DFT results

* InGaZnO4 in the amorphous state, In atom (bonded to 6 O; 3.96 Å from the defect) at an O vacancy holding two H (charge +2; as one H on metal and a hydroxyl; the missing O was bonded to 1 In, 1 Ga and 1 Zn; nearest metals Zn at 1.9 Å, Ga at 2.0 Å, In at 2.5 Å, Ga at 2.7 Å and Ga at 3.1 Å): HSE06 on r2SCAN geometries (remark: such values missed their lab check, which had only other elements; a learned potential made the glass) C_Q(¹¹⁵In) -103 MHz